First-principles data

cubic V3Fe (space group No. 223), under biaxial strain of -2.25% in the (001) plane, other dimensions fixed by r2SCAN+rVV10 -> density of states within about 0.2 eV of the Fermi energy 0.717 states/eV per atom, E_strain 23.42 meV/atom, average in-plane normal stress (+ tensile, − compressive) -14.54 GPa
rhombohedral VPbO2 (space group No. 166), uniaxial [1-100] strain of +2% by HSE06 -> net spin moment 0.49 Bohr magnetons per atom